At the RPBE-D3//r2SCAN+rVV10 level, AlCl3 on wurtzite ZnO(0001) fluorinated with 5.6 nm⁻² bridging F (molecularly adsorbed at 0.92 per nm²) (remark: not checked against measurements; partly dissociated, with a bond stretched by over 18%; the slab has an unscreened polarization field; at best metastable, as a reacted form is lower in r2SCAN+rVV10; a bond of the surface opens) shows an adsorption energy with respect to 1/2 Al2Cl6(g) of -2.64 eV. According to transition-state theory on ωB97M-V//r2SCAN+rVV10, the reaction O-H* + MoO2Cl2 → O-MoO2Cl* + HCl (first ligand exchange) on hydroxylated monoclinic ZrO2(-111), with 4.5 bridging OH per nm² (1.33 nm² cell) (remark: r2SCAN+rVV10 missed its lab check on barriers) has a log10 of the rate constant in s⁻¹ from the adsorbed state at 100 °C of 1.7, a log10 of the rate constant in s⁻¹ from the adsorbed state at 200 °C of 4.0, a log10 of the rate constant in s⁻¹ from the adsorbed state at 300 °C of 5.5 and a log10 of the rate constant in s⁻¹ from the adsorbed state at 400 °C of 6.6. At the r²SCAN level, one impact of a neutral 25 eV Ar atom on clean Si(100)-p(2×2) asymmetric-dimer surface after addition of 10.2 Cl/nm² (incident along the normal, aimed at a point 0.1 Å from the highest atom, which is Cl, on a line that passes 0.10 Å from Cl 1.0 Å above the top and 1.68 Å from Si at the top, slab at 0 K, at the moment of the greatest force on the projectile) (remark: not checked against measurements; one trajectory, not a mean) shows a potential energy U, with U = 0 for the slab at rest and the projectile infinitely far away of 12.60 eV. At the PBE0-D3(BJ)//ωB97X-D3(BJ) level, the gas-phase dissociative ionization e⁻ + Au(PF3) → Au + PF3⁺ + 2 e⁻ (remark: not checked against measurements) shows a thermodynamic energy threshold E_thr at 0 K of 12.00 eV. According to PBE0-D3(BJ)//ωB97X-D3(BJ), the gas-phase DEA channel Ta(OH)4 + e⁻ → Ta(OH)3⁻ + OH (remark: not checked against measurements) has a thermodynamic energy threshold E_thr at 0 K of 4.43 eV. According to r2SCAN+rVV10//rev-vdW-DF2, HN(CH3)2 on β-Mo2N(001) with both Mo and N atoms in the terminating layer (remark: the same calculation in rev-vdW-DF2 missed its lab check) has an adsorption energy ΔE_ads (exothermic negative) of -1.63 eV and a ΔEf (vs. CH4(g), NH3(g), H2(g)) of 0.48 eV. According to HSE06 (relaxed in HSE06), interstitial H in amorphous In-Ga-Zn oxide (In:Ga:Zn = 4:2:3) (168-atom sample no. 4, Fermi level at the conduction band minimum, against ½H2) (remark: a learned potential made the glass; not checked against measurements) has a formation energy at the most stable site in charge state +1 of -1.45 eV and an energy of formation at the most favourable site (charge -1, only the hydride included at -1) of 0.58 eV. At the r²SCAN level, the Σ57 (871)[-111] symmetric tilt grain boundary in bcc W shows a shortest W-W contact of 2.50 angstrom. According to PBEsol, rutile TiO2 with 1 Si for Ti in 8 formula units ((101) film clamped to the lattice of RuO2, space group P-1, the ideal rutile cell's axes, single domain at 0 K and fixed strain) (remark: the same calculation in r2SCAN+rVV10 missed its lab check; undoped rutile TiO2 comes out much too soft) has an average static dielectric constant of 105, a static εr perpendicular to the film surface of 126, a total (electronic + ionic) dielectric constant along a of 93.2, a b-axis static dielectric constant of 79.6 and a static permittivity εc of 141. At the LAK ΔSCF on r2SCAN geometries level, an In atom (neighbours O at 2.00, 2.10, 2.12, 2.18 and 2.22 Å; nearest metal Ga at 3.06 Å; 2.76 Å from the defect) at interstitial H (charge +1; as a hydroxyl; nearest metals Zn at 2.5 Å, In at 2.8 Å, In at 2.8 Å, Ga at 3.0 Å and In at 3.1 Å) in non-crystalline InGaZnO4 formed by cooling at 270 kelvin per picosecond (remark: not checked against measurements; a learned potential made the glass; without the cell's charged background, about 0.2 eV higher per unit of positive charge) shows a XPS chemical shift ΔEb of the In 3d level relative to its mean in the defect-free film of 0.26 eV. At the r2SCAN+rVV10 level, one Ag adatom on free-standing monolayer 1H-MoS2 with two S vacancies, one per face at the closest possible separation, under 4% biaxial tensile strain (remark: not checked against measurements; assumes that the spin changes freely) shows a penetration barrier through the sheet from the landing site of 1.69 eV. According to RPBE at r2SCAN's lattice, C on Si's site next to Si on C's site in 4H-SiC in P63mc (4H polytype, charge 0, Cs symmetry, local vibrational mode: the 3rd highest of 4, in a phonon gap) (remark: its lab check passed, but had no case like this) has a vibrational frequency in the harmonic approximation of 719 cm-1. At the transition-state theory with Eckart tunneling on r2SCAN-D4//ωB97X-D3(BJ) level, RhCl(CO)2 + H2O → RhH(OH)Cl(CO)2 (gas phase, oxidative addition) (remark: the same calculation in ωB97M-V missed its lab check on rates; may be far slower at low pressure) shows a log10(k∞/cm³ molecule⁻¹ s⁻¹) at 100 °C of -19.9, a log10(k∞/cm³ molecule⁻¹ s⁻¹) at 200 °C of -18.6, a log10(k∞/cm³ molecule⁻¹ s⁻¹) at 300 °C of -17.7 and a log10(k∞/cm³ molecule⁻¹ s⁻¹) at 400 °C of -17.0. According to r²SCAN, Zn on a lattice site in diamond (carbon) (ground-state structure at each charge state q) (remark: the spin is unsure) has a relaxation volume in charge state 0 of 10.1 Å³, a lower bound over defect orientations of the formation energy change per unit tensile biaxial strain in the (001) plane, defect charge 0 of -557 meV/%, a (dE_f/dε_∥)_max over orientations, (001) biaxial strain, tension positive, q = 0 of -480 meV/%, a rate of change of the formation energy with uniaxial-stress tensile strain along [110], q = 0, lowest value over orientations of -335 meV/% and a dE_f/dε for uniaxial stress ∥ [110] (ε > 0 in tension, q = 0, max. over orientations) of -215 meV/%. At the r2SCAN+rVV10 level, SiMe3(OH) adsorbed on fluorinated α-Al2O3(0001), with 15.3 bridging F per nm² (molecularly adsorbed at 0.73 per nm²) shows a deformation energy of the surface of 0.02 eV, an adsorbate distortion energy of 0.00 eV, an interaction energy between the distorted adsorbate and distorted surface of -0.39 eV and a ΔEc,nl on adsorption (nonlocal dispersion term) of -0.25 eV. According to optB88-vdW//r2SCAN+rVV10, TiCl4 adsorbed on a full inhibitor layer of bis(dimethylamino)dimethylsilane (bound by SiMe2(NMe2)2 + H* → SiC4H12N* + C2H7N; 2.1 per nm²) on amorphous SiO2 surface bearing 4.1 OH groups per nm² (1.45 nm² periodic slab model) (remark: not checked against measurements; one patch of a glass that a learned potential made; the slab has a lower form) has a molecular ΔE_ads (negative for binding) of -0.64 eV. At the PBEsol level, a rutile cell of 8 TiO2 formula units in which 4 Al and 4 Ta occupy Ti sites (lowest-energy configuration found, zero stress, space group P-421m, axes of the ideal rutile cell with a ≤ b) (remark: not checked against measurements) shows a unit cell parameter a of 4.575 angstrom, a b-axis lattice constant of 4.575 angstrom, a unit-cell edge length c of 2.961 angstrom and a V/Z of 30.98 Å³. According to HSE06 (partly with r2SCAN force constants) + T-matrix and Boltzmann transport, Pb at the Ga position in alpha-gallium nitride (+1 charge state, 1 × 10²⁰ defects per cm³, excluding scattering by free carriers, isotropic average) (remark: the same calculation in r2SCAN missed its lab check on dopants that give free carriers; the defect's scattering is probably a little low; from a small supercell, whose images affect the defect strongly) has a 200 K lattice thermal conductivity of 136 W/(m·K), a 400 K lattice thermal conductivity of 81.4 W/(m·K) and a 600 K lattice thermal conductivity of 60.0 W/(m·K). According to HSE06-D3(BJ)//r2SCAN+rVV10, the reaction Al(HCOO)* + F* + HCOOH(g) → Al(HCOO)2* + HF(g) at the added Al atom (originally bonded to 5 F) on α-AlF3(01-12) decorated with a single added AlF3 unit (in-plane supercell area: 1.92 nm2) (remark: not checked against measurements; a state may be metastable) has a ΔE_rxn for the ligand-uptake step of -0.83 eV. According to r²SCAN, an In atom (bonded to 5 O; 2.36 Å from the defect) at an O vacancy (charge +2; the missing O was bonded to 2 In and 2 Zn; nearest metals In at 2.4 Å, Zn at 2.5 Å, Zn at 2.5 Å, In at 2.7 Å and Zn at 3.0 Å) in amorphous oxide with a metal composition of In:Ga:Zn = 5:1:3 (remark: such values missed their lab check, which had only other elements; a learned potential made the glass) has a ¹¹⁵In quadrupolar coupling constant C_Q of 240 MHz and a quadrupolar asymmetry of 0.76. According to ωB97X-D3(BJ), the reactant-complex minimum on the gas-phase potential energy surface for WCl5 + Si(CH3)(OSiH3)3 → W(CH3)Cl4 + SiCl(OSiH3)3 (doublet; second reactant: a molecular model of a methyl; surface modeled: a low-k organosilicate) has a r_W–Cl (bond cleaved in the reaction) of 2.33 angstrom, a W–Cl Mayer BO (bond cleaved in the reaction) of 0.99, a r_Si–C (bond cleaved in the reaction) of 1.83 angstrom, a Si–C Mayer BO (bond cleaved in the reaction) of 1.28, a d(W–C) for the bond formed by the reaction of 4.37 angstrom and a Mayer bond order of the new W–C bond made by the reaction of 0.00. At the DD-RSH-CAM level, interstitial W in HfZrO4 in P-1 (an ordered alloy) (remark: a lower state may be missing; this method missed its lab check on levels) shows an emission linewidth at 300 K for electron capture by the +4 charge state of 0.65 eV. According to rev-vdW-DF2, the reaction RuF* → Ru* + F* on Ru(0001) precovered with 7.9 SiF per nm² (periodic surface cell of 1.02 square nanometres) (remark: the layer has a lower arrangement that the search missed; the barrier may be too high, as the path starts above the reactants' lowest state; counts from the reactant's rearranged layer; the top may be too high, as its layer is in a higher form than the reactant's; the search may have missed a lower arrangement of the layer; a lower path, on which other bonds change too, may exist) has a r(Ru···F) of the scissile bond in the transition structure of 4.67 angstrom, a TS imaginary mode frequency with a frozen slab (absolute value) of 88 cm-1, a q_Bader(ads) at the TS of -0.98 e and a ZPE correction to Ea,fwd of -0.02 eV. According to harmonic transition-state theory on rev-vdW-DF2, the elementary step SiBrN(CH3)2* + * → N(CH3)2* + SiBr* on tetragonal MoSi2(112) with Si termination (remark: this method missed its lab check on barriers) has a log10 k_fwd (s⁻¹) at 200 °C of 12.3, a log10 k_fwd (s⁻¹) at 300 °C of 12.4 and a log10 k_fwd (s⁻¹) at 400 °C of 12.5. At the r2SCAN+rVV10 level, one NH3 molecule on free-standing nanoporous monolayer h-BN (one six-atom ring removed, 6 rim atoms each terminated by one H) (at the saddle point for passage through the sheet) (remark: the gas bonds to the opening on its way, and may stay there; the molecule can also react with the sheet) shows an adsorbate harmonic frequency with the sheet frozen (7th highest mode) of 440 cm-1, an adsorbate harmonic frequency with the sheet frozen (8th highest mode) of 321 cm-1, an adsorbate harmonic frequency with the sheet frozen (9th highest mode) of 313 cm-1, an adsorbate harmonic frequency with the sheet frozen (10th highest mode) of 263 cm-1, an adsorbate harmonic frequency with the sheet frozen (11th highest mode) of 235 cm-1 and an imaginary frequency νi of the reaction-coordinate mode (fixed membrane) of 105 cm-1. At the r2SCAN+rVV10 on rescaled r2SCAN geometries level, the V_N–H complex in ditantalum nitride (Ta2N) in P-31m (lowest-energy N site) (remark: not checked against measurements) shows a log₁₀ cv for 50% H trapping at 100 °C (cv in vacancies per host atom) of -9.8, a log₁₀ cv for 50% H trapping at 400 °C (cv in vacancies per host atom) of -5.6 and a log₁₀ cv for 50% H trapping at 800 °C (cv in vacancies per host atom) of -3.7. At the B3LYP-D4/C-PCM level, the wet-etch step in which liquid water breaks the Si(OH)2-Si bond on a Si(100)-like edge of the H-capped Si10 cage (direct pathway with no adduct intermediate, in pure water, 3 extra water molecules treated explicitly) (remark: this method missed its lab check) shows a Gibbs free energy at 25 °C of the upper point relative to the lower point (points taken from the ωB97M-V barrier) of 82.9 kJ mol⁻¹. At the ωB97M-V/C-PCM//B3LYP-D4 level, OH⁻ attack on a Ga(OH)2(H2O)-AsH2 cluster representing GaAs with Ga–As bond rupture in aqueous medium (no further explicit waters, etchant at 1 mol/L, hydrolysis) (remark: this method missed its lab check; includes the metal's uptake of water; the metal may hold too few waters; with so few waters the separated reactants lie too high, so the etchant seems too reactive) shows a relative Gibbs energy of the pre-reactive complex (25 °C, separated reactants as zero) of -129.0 kJ mol⁻¹, a Gibbs energy at 25 °C of transition state 1 (Ga–O formation with Ga–As scission) with respect to the infinitely separated reactants of -39.8 kJ mol⁻¹, a Gibbs energy of the intermediate relative to the separated reactants (with the bond broken and no new group other than water on the metal, 25 °C) of -58.9 kJ/mol and a ΔG of the product complex vs. separated reactants (25 °C) of -116.1 kJ mol⁻¹. At the ωB97M-V//ωB97X-D3(BJ) level, gaseous Zn(NEtMe) (name: (ethylmethylamido)zinc) shows an anion relaxation energy (E_relaxed − E_neutral geometry) of -0.18 eV. At the r2SCAN ΔSCF level, a Zn atom (with a share of the trapped electrons; neighbours O at 1.95, 1.98 and 2.37 Å; nearest metal Zn at 2.41 Å; 2.38 Å from the defect) at interstitial H (charge -1; as a hydroxyl; nearest metals Zn at 2.4 Å, Zn at 2.4 Å, Zn at 2.6 Å, Zn at 2.6 Å and Zn at 2.7 Å) in amorphous Ga-Zn oxide (Ga:Zn = 1:5) (remark: not checked against measurements; a learned potential made the glass; metals trap two of the electrons, and in HSE06 such forms are almost never as stable as charge +1; includes a lasting rearrangement of the glass; without the cell's charged background, about 0.2 eV higher per unit of positive charge) shows a XPS chemical shift ΔEb of the Zn 2p level relative to its mean in the defect-free film of -0.09 eV. At the r2SCAN-D4//ωB97X-D3(BJ) level, the gas-phase dissociative electron attachment e⁻ + GeCl2(OiPr) → GeCl(OiPr)⁻ + Cl (remark: not checked against measurements) shows a thermodynamic energy threshold E_thr at 0 K of 1.17 eV. At the ωB97M-V//ωB97X-D3(BJ) level, the gas-phase dissociative electron attachment e⁻ + GeH3(OtBu) → GeH2(OtBu)⁻ + H (remark: not checked against measurements) shows a thermodynamic energy threshold E_thr at 0 K of 1.64 eV.